{"formula": "a free-standing (111) film of 4 cation layers cut from polar orthorhombic (Pca21) ZrO2", "case": "polar axis c, 1×2 cell, with 1 × (O²⁻ added on the positive face and O²⁻ taken off on the negative face) per 92 Å² cell", "xc": "one-shot HSE06 on r²SCAN+rVV10 orbitals and geometries", "remark": "not checked against measurements; the k-mesh can miss a band edge", "bulk-referenced electron affinity (positive polarization face) [eV]": 2.51, "bulk-referenced electron affinity (negative polarization face) [eV]": 2.27}
{"formula": "a free-standing (-101) film of 8 cation layers cut from monoclinic (P21/c) HfO2", "case": "with 1 × (O replaced by 2 Cl) on each face per 35 Å² cell", "xc": "r²SCAN+rVV10", "remark": "not checked against measurements; the k-mesh can miss a band edge", "electron affinity E_vac − EC (bulk EC, avg. of both faces) [eV]": 4.43}
{"formula": "slab model of the antipolar orthorhombic Pbca Hf0.5Zr0.5O2 (211) surface (free-standing, 3 cation layers)", "case": "indices in the a, b, c = 10.0, 5.2, 5.1 Å setting, Hf/Zr alternating plane by plane, adsorbate-free", "xc": "r²SCAN+rVV10", "remark": "not checked against measurements; the k-mesh can miss a band edge", "electron affinity E_vac − EC (bulk EC, avg. of both faces) [eV]": 3.00}